First-principles data

- bond scission in SiH$_{2}$F* yielding SiH$_{2}$* + F* on Si-terminated HfSi(210) (axes chosen so that b < c < a): rev-vdW-DF2 F-Si bond length in the transition state (breaking bond) 2.25 Å, absolute value of the transition-state imaginary frequency, frozen slab 189 cm-1, Bader charge on the adsorbate in the transition state (net) -0.88 e, E$_{ZPE}$(TS) − E$_{ZPE}$(IS) -0.05 eV